DFT results

gaseous Nb(OH)2, name: dihydroxoniobium
functional: binary-encounter-Bethe (BEB) theory on Hartree-Fock orbitals with an ωB97M-V threshold
remark: not checked against measurements; Hartree-Fock's electronic state may differ from DFT's
total electron-impact ionization cross section at 8 eV: 0.200 Å²
total electron-impact ionization cross section at 10 eV: 0.676 Å²
total electron-impact ionization cross section at 12 eV: 1.25 Å²
total electron-impact ionization cross section at 15 eV: 2.25 Å²
total electron-impact ionization cross section at 20 eV: 4.01 Å²
total electron-impact ionization cross section at 30 eV: 6.38 Å²

gaseous SiH2(NHMe2), name: (dimethylamine)dihydridosilicon
functional: binary-encounter-Bethe (BEB) theory on Hartree-Fock orbitals with an ωB97M-V threshold
remark: not checked against measurements
total electron-impact ionization cross section at 8 eV: 0.283 Å²
total electron-impact ionization cross section at 10 eV: 1.21 Å²
total electron-impact ionization cross section at 12 eV: 2.09 Å²
total electron-impact ionization cross section at 15 eV: 3.50 Å²
total electron-impact ionization cross section at 20 eV: 6.07 Å²
total electron-impact ionization cross section at 30 eV: 9.79 Å²

gaseous Co(CO)2, name: dicarbonylcobalt
functional: binary-encounter-Bethe (BEB) theory on Hartree-Fock orbitals with an ωB97M-V threshold
remark: not checked against measurements; Hartree-Fock's electronic state may differ from DFT's
total electron-impact ionization cross section at 8 eV: 0.150 Å²
total electron-impact ionization cross section at 10 eV: 0.519 Å²
total electron-impact ionization cross section at 12 eV: 0.877 Å²
total electron-impact ionization cross section at 15 eV: 1.30 Å²
total electron-impact ionization cross section at 20 eV: 2.48 Å²
total electron-impact ionization cross section at 30 eV: 4.91 Å²

gaseous Mo(EtCp)(CO)2(NO), name: dicarbonyl(ethylcyclopentadienyl)(nitrosyl)molybdenum
functional: binary-encounter-Bethe (BEB) theory on Hartree-Fock orbitals with an ωB97M-V threshold
remark: not checked against measurements; its ionization threshold is unsure; Hartree-Fock's electronic state may differ from DFT's
total electron-impact ionization cross section at 8 eV: 0.140 Å²
total electron-impact ionization cross section at 10 eV: 1.10 Å²
total electron-impact ionization cross section at 12 eV: 2.54 Å²
total electron-impact ionization cross section at 15 eV: 4.68 Å²
total electron-impact ionization cross section at 20 eV: 9.53 Å²
total electron-impact ionization cross section at 30 eV: 18.1 Å²